Computed values

Calculations on the (110) surface of Ba2Zn3Si (space group Fmmm) with r²SCAN yield a γ_surf of 0.62 J m⁻².

Calculations on the (100) Th4LaN5 surface (space group I4/m, #87) with r²SCAN+rVV10 yield a γ_surf of 1.57 J m⁻².

With r²SCAN+rVV10, we obtain for the (211) surface of L12 ScPt3 (space group Pm-3m) a γ_surf of 2.59 J m⁻².

Calculations on the (100) surface of Ba2MgMoO6 (space group Fm-3m) with r²SCAN+U yield a γ_surf of 1.17 J m⁻².